Calculated properties

1. Ta2CoSi2 [C2/m]: G0W0 from r2SCAN lifetime of electrons at 2 eV by G0W0 7.6 fs, inelastic mean free path of electrons at 2 eV by G0W0 2.2 nm, inelastic mean free path of electrons at 5 eV by G0W0 0.7 nm, lifetime of holes at 2 eV by G0W0 4.5 fs, inelastic mean free path of holes at 2 eV by G0W0 0.6 nm
2. hexagonal WB4 [P6_3/mmc, no. 194]: G0W0 from r2SCAN lifetime of electrons at 2 eV by G0W0 16.3 fs, inelastic mean free path of electrons at 2 eV by G0W0 12.1 nm, inelastic mean free path of electrons at 5 eV by G0W0 2.1 nm, lifetime of holes at 2 eV by G0W0 13.5 fs, inelastic mean free path of holes at 2 eV by G0W0 6.2 nm
3. rhombohedral La4Sb3S [R-3m, no. 166], start: r²SCAN: G0W0 from r2SCAN lifetime of electrons at 2 eV by G0W0 8.6 fs, inelastic mean free path of electrons at 2 eV by G0W0 0.4 nm, lifetime of holes at 2 eV by G0W0 9.2 fs, inelastic mean free path of holes at 2 eV by G0W0 1.49 nm, inelastic mean free path of electrons at 5 eV by G0W0 0.5 nm
4. rhombohedral ordered Zr0.75Ti0.25N [R-3m, no. 166]: G0W0 from r2SCAN lifetime of electrons at 2 eV by G0W0 4.5 fs, inelastic mean free path of electrons at 2 eV by G0W0 2.2 nm, inelastic mean free path of electrons at 5 eV by G0W0 0.7 nm, lifetime of holes at 2 eV by G0W0 5.6 fs, inelastic mean free path of holes at 2 eV by G0W0 4.9 nm
5. orthorhombic Sn2Rh2Sc [Pmmn, no. 59]: G0W0 from r2SCAN lifetime of electrons at 2 eV by G0W0 11.3 fs, inelastic mean free path of electrons at 2 eV by G0W0 3.6 nm, inelastic mean free path of electrons at 5 eV by G0W0 1.1 nm, lifetime of holes at 2 eV by G0W0 8.2 fs, inelastic mean free path of holes at 2 eV by G0W0 1.5 nm
6. cubic PdSc [Fm-3m, no. 225]: G0W0 from r2SCAN lifetime of electrons at 2 eV by G0W0 4.8 fs, inelastic mean free path of electrons at 2 eV by G0W0 1.9 nm, inelastic mean free path of electrons at 5 eV by G0W0 0.7 nm, lifetime of holes at 2 eV by G0W0 5.6 fs, inelastic mean free path of holes at 2 eV by G0W0 2.6 nm
7. orthorhombic IrSr3 [Pnma, no. 62], start: r²SCAN: G0W0 from r2SCAN lifetime of electrons at 2 eV by G0W0 3.5 fs, inelastic mean free path of electrons at 2 eV by G0W0 0.7 nm, lifetime of holes at 2 eV by G0W0 4.9 fs, inelastic mean free path of holes at 2 eV by G0W0 0.2 nm, inelastic mean free path of electrons at 5 eV by G0W0 0.2 nm
8. orthorhombic NiZrSi [Pnma, no. 62]: G0W0 from r2SCAN lifetime of electrons at 2 eV by G0W0 7.1 fs, inelastic mean free path of electrons at 2 eV by G0W0 2.3 nm, inelastic mean free path of electrons at 5 eV by G0W0 0.6 nm, lifetime of holes at 2 eV by G0W0 5.8 fs, inelastic mean free path of holes at 2 eV by G0W0 0.6 nm
9. cubic Ir2Zr4N [Fd-3m, no. 227]: G0W0 from r2SCAN lifetime of electrons at 2 eV by G0W0 5.2 fs, inelastic mean free path of electrons at 2 eV by G0W0 2.0 nm, inelastic mean free path of electrons at 5 eV by G0W0 0.3 nm, lifetime of holes at 2 eV by G0W0 6.5 fs, inelastic mean free path of holes at 2 eV by G0W0 1.3 nm
10. hexagonal AuCaP [P6_3/mmc, no. 194]: G0W0 from r2SCAN lifetime of electrons at 2 eV by G0W0 18.3 fs, inelastic mean free path of electrons at 2 eV by G0W0 7.5 nm, inelastic mean free path of electrons at 5 eV by G0W0 1.2 nm, lifetime of holes at 2 eV by G0W0 20.8 fs, inelastic mean free path of holes at 2 eV by G0W0 10.5 nm
11. tetragonal ZrGeSb [P4/nmm, no. 129]: G0W0 from r2SCAN lifetime of electrons at 2 eV by G0W0 14.1 fs, inelastic mean free path of electrons at 2 eV by G0W0 6.8 nm, inelastic mean free path of electrons at 5 eV by G0W0 1.0 nm, lifetime of holes at 2 eV by G0W0 6.0 fs, inelastic mean free path of holes at 2 eV by G0W0 3.1 nm
12. trigonal SiTe2 [P-3m1, no. 164]: G0W0 from r2SCAN lifetime of electrons at 2 eV by G0W0 3.7 fs, inelastic mean free path of electrons at 2 eV by G0W0 2.0 nm, inelastic mean free path of electrons at 5 eV by G0W0 1.7 nm, lifetime of holes at 2 eV by G0W0 2.9 fs, inelastic mean free path of holes at 2 eV by G0W0 2.18 nm
13. rhombohedral V3Ti4 [R-3m, no. 166], start: r²SCAN: G0W0 from r2SCAN lifetime of electrons at 2 eV by G0W0 4.7 fs, inelastic mean free path of electrons at 2 eV by G0W0 0.7 nm, lifetime of holes at 2 eV by G0W0 2.6 fs, inelastic mean free path of holes at 2 eV by G0W0 0.6 nm, inelastic mean free path of electrons at 5 eV by G0W0 0.5 nm
14. trigonal Hf2O [P-31m, no. 162], start: r²SCAN: G0W0 from r2SCAN lifetime of electrons at 2 eV by G0W0 8.4 fs, inelastic mean free path of electrons at 2 eV by G0W0 3.3 nm, lifetime of holes at 2 eV by G0W0 3.4 fs, inelastic mean free path of holes at 2 eV by G0W0 1.0 nm, inelastic mean free path of electrons at 5 eV by G0W0 0.5 nm
15. CsCl-type AlLi: G0W0 from r2SCAN lifetime of electrons at 2 eV by G0W0 10.1 fs, inelastic mean free path of electrons at 2 eV by G0W0 11.0 nm, inelastic mean free path of electrons at 5 eV by G0W0 2.5 nm, lifetime of holes at 2 eV by G0W0 9.1 fs, inelastic mean free path of holes at 2 eV by G0W0 8.8 nm
16. monoclinic Ru2Mo [C2/m, no. 12]: G0W0 from r2SCAN lifetime of electrons at 2 eV by G0W0 7.0 fs, inelastic mean free path of electrons at 2 eV by G0W0 2.67 nm, inelastic mean free path of electrons at 5 eV by G0W0 1.7 nm, lifetime of holes at 2 eV by G0W0 6.4 fs, inelastic mean free path of holes at 2 eV by G0W0 1.8 nm
17. MgHf4N5 [I4/m]: G0W0 from r2SCAN lifetime of electrons at 2 eV by G0W0 8.1 fs, inelastic mean free path of electrons at 2 eV by G0W0 6.1 nm, inelastic mean free path of electrons at 5 eV by G0W0 0.9 nm, lifetime of holes at 2 eV by G0W0 4.7 fs, inelastic mean free path of holes at 2 eV by G0W0 3.8 nm
18. monoclinic NiZr2Si [P2_1/m, no. 11]: G0W0 from r2SCAN lifetime of electrons at 2 eV by G0W0 4.9 fs, inelastic mean free path of electrons at 2 eV by G0W0 1.9 nm, inelastic mean free path of electrons at 5 eV by G0W0 0.5 nm, lifetime of holes at 2 eV by G0W0 4.1 fs, inelastic mean free path of holes at 2 eV by G0W0 0.5 nm
19. trigonal SnIn2Li2 [P-3m1, no. 164]: G0W0 from r2SCAN lifetime of electrons at 2 eV by G0W0 8.9 fs, inelastic mean free path of electrons at 2 eV by G0W0 11.3 nm, inelastic mean free path of electrons at 5 eV by G0W0 2.42 nm, lifetime of holes at 2 eV by G0W0 6.4 fs, inelastic mean free path of holes at 2 eV by G0W0 5.9 nm
20. ScNi4Sn [F-43m]: G0W0 from r2SCAN lifetime of electrons at 2 eV by G0W0 8.8 fs, inelastic mean free path of electrons at 2 eV by G0W0 1.69 nm, inelastic mean free path of electrons at 5 eV by G0W0 0.6 nm, lifetime of holes at 2 eV by G0W0 2.3 fs, inelastic mean free path of holes at 2 eV by G0W0 0.4 nm
21. orthorhombic InPtSr [Pnma, no. 62]: G0W0 from r2SCAN lifetime of electrons at 2 eV by G0W0 5.6 fs, inelastic mean free path of electrons at 2 eV by G0W0 2.2 nm, inelastic mean free path of electrons at 5 eV by G0W0 0.7 nm, lifetime of holes at 2 eV by G0W0 6.7 fs, inelastic mean free path of holes at 2 eV by G0W0 1.7 nm
22. kravtsovite (Ag2PdS): G0W0 from r2SCAN lifetime of electrons at 2 eV by G0W0 9.1 fs, inelastic mean free path of electrons at 2 eV by G0W0 5.0 nm, inelastic mean free path of electrons at 5 eV by G0W0 1.85 nm, lifetime of holes at 2 eV by G0W0 8.9 fs, inelastic mean free path of holes at 2 eV by G0W0 1.3 nm
23. trigonal Ga2Co3Ta [P-3m1, no. 164]: G0W0 from r2SCAN lifetime of electrons at 2 eV by G0W0 10.5 fs, inelastic mean free path of electrons at 2 eV by G0W0 2.8 nm, inelastic mean free path of electrons at 5 eV by G0W0 1.4 nm, lifetime of holes at 2 eV by G0W0 6.2 fs, inelastic mean free path of holes at 2 eV by G0W0 1.0 nm
24. CrB-type HfAl [Cmcm]: G0W0 from r2SCAN lifetime of electrons at 2 eV by G0W0 7.5 fs, inelastic mean free path of electrons at 2 eV by G0W0 3.5 nm, inelastic mean free path of electrons at 5 eV by G0W0 0.9 nm, lifetime of holes at 2 eV by G0W0 4.6 fs, inelastic mean free path of holes at 2 eV by G0W0 1.8 nm
25. tetragonal AuNb [P4/nmm, no. 129], start: r²SCAN: G0W0 from r2SCAN lifetime of electrons at 2 eV by G0W0 5.4 fs, inelastic mean free path of electrons at 2 eV by G0W0 1.5 nm, lifetime of holes at 2 eV by G0W0 3.8 fs, inelastic mean free path of holes at 2 eV by G0W0 1.0 nm, inelastic mean free path of electrons at 5 eV by G0W0 0.9 nm
26. orthorhombic Ta5B6 [Cmmm, no. 65]: G0W0 from r2SCAN lifetime of electrons at 2 eV by G0W0 14.5 fs, inelastic mean free path of electrons at 2 eV by G0W0 9.1 nm, inelastic mean free path of electrons at 5 eV by G0W0 1.4 nm, lifetime of holes at 2 eV by G0W0 18.2 fs, inelastic mean free path of holes at 2 eV by G0W0 8.3 nm
27. rhombohedral InPd3Mg2 [R-3m, no. 166]: G0W0 from r2SCAN lifetime of electrons at 2 eV by G0W0 7.3 fs, inelastic mean free path of electrons at 2 eV by G0W0 6.6 nm, inelastic mean free path of electrons at 5 eV by G0W0 2.3 nm, lifetime of holes at 2 eV by G0W0 8.3 fs, inelastic mean free path of holes at 2 eV by G0W0 2.1 nm
28. tetragonal PtMo [P4/mmm, no. 123]: G0W0 from r2SCAN lifetime of electrons at 2 eV by G0W0 5.6 fs, inelastic mean free path of electrons at 2 eV by G0W0 2.59 nm, inelastic mean free path of electrons at 5 eV by G0W0 1.3 nm, lifetime of holes at 2 eV by G0W0 8.9 fs, inelastic mean free path of holes at 2 eV by G0W0 4.7 nm
29. hexagonal Ti2ZrN [P6_3/mmc, no. 194]: G0W0 from r2SCAN lifetime of electrons at 2 eV by G0W0 4.0 fs, inelastic mean free path of electrons at 2 eV by G0W0 1.0 nm, inelastic mean free path of electrons at 5 eV by G0W0 0.3 nm, lifetime of holes at 2 eV by G0W0 2.5 fs, inelastic mean free path of holes at 2 eV by G0W0 0.6 nm
30. cubic Pd4RbSb12 [Im-3, no. 204]: G0W0 from r2SCAN lifetime of electrons at 2 eV by G0W0 6.7 fs, inelastic mean free path of electrons at 2 eV by G0W0 2.7 nm, inelastic mean free path of electrons at 5 eV by G0W0 1.1 nm, lifetime of holes at 2 eV by G0W0 11.4 fs, inelastic mean free path of holes at 2 eV by G0W0 3.3 nm
31. orthorhombic Sc5Ge4 [Pnma, no. 62]: G0W0 from r2SCAN lifetime of electrons at 2 eV by G0W0 5.7 fs, inelastic mean free path of electrons at 2 eV by G0W0 0.9 nm, inelastic mean free path of electrons at 5 eV by G0W0 0.2 nm, lifetime of holes at 2 eV by G0W0 4.9 fs, inelastic mean free path of holes at 2 eV by G0W0 1.0 nm
32. hexagonal V2SiC [P6_3/mmc, no. 194]: G0W0 from r2SCAN lifetime of electrons at 2 eV by G0W0 3.14 fs, inelastic mean free path of electrons at 2 eV by G0W0 0.9 nm, inelastic mean free path of electrons at 5 eV by G0W0 0.5 nm, lifetime of holes at 2 eV by G0W0 5.4 fs, inelastic mean free path of holes at 2 eV by G0W0 2.5 nm